compound	symmetry	functional	orientationally averaged linear TEC α at T = 300 K (GGA-PBEsol) [10⁻⁶/K]	average linear thermal expansion coefficient from 300 to 1000 K calculated with PBEsol [10⁻⁶/K]	Grüneisen γ (PBEsol, 300 K)	isochoric thermal pressure coefficient at 300 K calculated with the PBEsol functional [MPa/K]
monoclinic Ti$_{6}$O$_{11}$	C2/m	PBEsol, quasi-harmonic to first order	8.3	10.0	1.43	4.12
tetragonal Ti$_{10}$SiSb$_{5}$	I422	PBEsol, quasi-harmonic to first order	9.9	10.6	1.66	3.72